Computed values

Th4Pa3Rh3 (P63mc) / r2SCAN meta-GGA (remark: the magnetic order is undecided) / net magnetic moment μ 0.08 μB/atom
B4LuRu (P-62m, no. 189) / GGA-PBE / net magnetic moment μ 0.00 μB/atom